DFT results

HSE06+D3(BJ)//r2SCAN+rVV10 predicts that one Mo atom on an otherwise adsorbate-free monoclinic HfO2(-111) slab (before reaction with the surface) (remark: the same calculation in r2SCAN+rVV10 missed its lab check; rests on an intact structure that is metastable against reacting with the surface) has a binding energy against the free atom (positive if bound) of 1.30 eV.

rev-vdW-DF2 predicts that a single Ir adatom on Si(100)-(2×1), with one Cl on each dimer atom (including any reaction with the surface) (remark: the same calculation in r2SCAN+rVV10 missed its lab check; an atom lies within the surface; it reacts with the surface, and a lower structure may well be missing) has a binding energy against the free atom (positive if bound) of 6.04 eV.

RPBE predicts that a single Rh adatom on TiN(111), with a full layer of O in the places of the next N, and H on one O in three (before reaction with the surface) (remark: the same calculation in r2SCAN+rVV10 missed its lab check; rests on an intact structure that is metastable against reacting with the surface; an idealized termination) has a binding energy against the free atom (positive if bound) of 1.11 eV.

PBEsol gives a single rhodium atom supported on bare α-MoO3(010) (before reaction with the surface) (remark: the same calculation in r2SCAN+rVV10 missed its lab check) a binding energy against the free atom (positive if bound) of 4.23 eV.

r2SCAN+rVV10 predicts that a single Ni adatom on hydroxylated α-Al2O3(0001), with 15.3 bridging OH per nm² (before reaction with the surface) (remark: this method missed its lab check) has a binding energy against the free atom (positive if bound) of 1.21 eV.

HSE06+D3(BJ)//r2SCAN+rVV10 predicts that an isolated Ag atom on a single WSe2 layer (before reaction with the surface) (remark: the same calculation in r2SCAN+rVV10 missed its lab check) has a binding energy against the free atom (positive if bound) of 0.76 eV.

r2SCAN+rVV10 gives a single Au adatom on a free monolayer of MoS2, with one top S in 16 missing (before reaction with the surface) (remark: this method missed its lab check) a binding energy against the free atom (positive if bound) of 3.25 eV.

rev-vdW-DF2 predicts that a single In adatom on clean GaN(10-10) (before reaction with the surface) (remark: the same calculation in r2SCAN+rVV10 missed its lab check) has a binding energy against the free atom (positive if bound) of 2.15 eV.

PBEsol gives an isolated W atom on a single MoTe2 layer (before reaction with the surface) (remark: the same calculation in r2SCAN+rVV10 missed its lab check; an atom lies within the surface; rests on an intact structure that is metastable against reacting with the surface) a binding energy against the free atom (positive if bound) of 5.53 eV.

PBEsol gives a single Cu adatom on α-cristobalite SiO2(101) with 4.9 Si-CH3 per nm² (before reaction with the surface) (remark: the same calculation in r2SCAN+rVV10 missed its lab check) a binding energy against the free atom (positive if bound) of 0.35 eV.

HSE06+D3(BJ)//r2SCAN+rVV10 predicts that a single Pt adatom on clean GaAs(110) (including reactions with the surface) (remark: the same calculation in r2SCAN+rVV10 missed its lab check; it reacts with the surface, and a lower structure may well be missing) has a binding energy against the free atom (positive if bound) of 4.84 eV.

PBEsol gives a single Ru adatom on Ru(0001), with a quarter layer of O in hcp hollows (2×2) (including reactions with the surface) (remark: the same calculation in r2SCAN+rVV10 missed its lab check; it reacts with the surface, and a lower structure may well be missing) a binding energy against the free atom (positive if bound) of 5.09 eV.

RPBE predicts that a lone W ad-atom on Ta(110) (before reaction with the surface) (remark: the same calculation in r2SCAN+rVV10 missed its lab check) has a binding energy against the free atom (positive if bound) of 6.09 eV.

r2SCAN+rVV10 gives a lone Ru ad-atom on Mo(110) (before reaction with the surface) (remark: this method missed its lab check) a binding energy against the free atom (positive if bound) of 6.21 eV.

HSE06+D3(BJ)//r2SCAN+rVV10 gives a single Ta adatom on clean MgO(100) (before reaction with the surface) (remark: the same calculation in r2SCAN+rVV10 missed its lab check) a binding energy against the free atom (positive if bound) of 2.11 eV.

r2SCAN+rVV10 predicts that an isolated Al adatom on the clean (010) surface of NiSi (space group Pnma, shortest axis b) (including reactions with the surface) (remark: this method missed its lab check; may include a change of the surface itself; it reacts with the surface, and a lower structure may well be missing; the thin slab distorts; the surface is metastable, as it has a lower form) has a binding energy against the free atom (positive if bound) of 4.51 eV.

PBEsol predicts that a lone Ag ad-atom on Pt(111) (before reaction with the surface) (remark: the same calculation in r2SCAN+rVV10 missed its lab check) has a binding energy against the free atom (positive if bound) of 2.89 eV.

HSE06+D3(BJ)//r2SCAN+rVV10 gives a single Ru adatom on bare bixbyite In2O3(111) (including reactions with the surface) (remark: the same calculation in r2SCAN+rVV10 missed its lab check; it reacts with the surface, and a lower structure may well be missing) a binding energy against the free atom (positive if bound) of 3.41 eV.

RPBE gives a lone Sn ad-atom on Cu(111) (before reaction with the surface) (remark: the same calculation in r2SCAN+rVV10 missed its lab check) a binding energy against the free atom (positive if bound) of 2.83 eV.

PBEsol predicts that a lone Nb ad-atom on W(110) (before reaction with the surface) (remark: the same calculation in r2SCAN+rVV10 missed its lab check; the program warned about an electronic state) has a binding energy against the free atom (positive if bound) of 7.08 eV.

r2SCAN+rVV10 predicts that a single Ag adatom on bare TaC(100) (unreacted with the surface) (remark: this method missed its lab check) has a binding energy against the free atom (positive if bound) of 1.82 eV.

RPBE predicts that a single Mo adatom on clean NiAl(110) (before reaction with the surface) (remark: the same calculation in r2SCAN+rVV10 missed its lab check) has a binding energy against the free atom (positive if bound) of 2.40 eV.

r2SCAN+rVV10 predicts that an isolated W atom adsorbed on the bare Ta termination of θ-TaN(0001) (before reaction with the surface) (remark: this method missed its lab check; the program warned about an electronic state; the slab's magnetism may be an artefact) has a binding energy against the free atom (positive if bound) of 6.48 eV.

r2SCAN+rVV10 predicts that a single Rh adatom on clean ZrN(100) (before reaction with the surface) (remark: this method missed its lab check) has a binding energy against the free atom (positive if bound) of 4.56 eV.